First-principles data

Tl2Mn2TiSe4 (C2/m) by DFT-HSE06 → computed band gap 1.27 eV
SrZnSi (P-6m2) by DFT-r2SCAN → electrons per atom (filled shells, Zn 3d) 10, band centre from the Fermi level (filled shells, Zn 3d) -7.40 eV, electrons per atom (filled shells, Si 3p) 4.2, band centre from the Fermi level (filled shells, Si 3p) -1.95 eV
magnesium selenide (P6_3/m) by r2SCAN+rVV10 → volume 31.4 Å³/atom
Cs2TaBr4F2 (C2/m) by r2SCAN+rVV10 → field gradient Vzz (Cs) -1.95 ×10²¹ V/m², field gradient's asymmetry (Cs) 0.66, quadrupole coupling size (Cs) 0.162 MHz, highest NQR line (Cs) 0.033 MHz, field gradient Vzz (Ta) -25.0 ×10²¹ V/m², field gradient's asymmetry (Ta) 0.07
CrMnAs (P-62m) by DFT-r2SCAN → computed band gap 0.00 eV
Fe3Pt5 (Cmmm) by DFT-r2SCAN → largest spin moment within a sphere 3.48 μB
LiTiO2 (Fddd) by r2SCAN+U → volume 9.1 Å³/atom
InIrBr6 (C2) by r2SCAN+rVV10 → hole density of states mass 4.5 m_e, effective density of valence states at 300 K 2.4e+20 per cm³, distance to the next valence band 0.17 eV
Na2Li2RhO4 (C2/m) by r2SCAN shifted to the HSE06 gap → refractive index at long wavelengths 2.20, electronic permittivity 4.82, refractive index at 589 nm 1.97, birefringence at long wavelengths 0.500, birefringence at 589 nm 0.392, onset of direct absorption at 1 per μm 1.73 eV
Ba3RhCu (P2_1/m) by DFT-r2SCAN → wavelength (dip in reflectance) 720 nm, reflectance (dip in reflectance) 46 %
Y2MnSbO7 (Imma) by r2SCAN+U → volume 12.2 Å³/atom
Hf3CSe3 (P2_1/m) by DFT-r2SCAN → mean Bader basin volume (Hf) 13.0 Å³, mean Bader basin volume (C) 15.5 Å³, mean Bader basin volume (Se) 27.2 Å³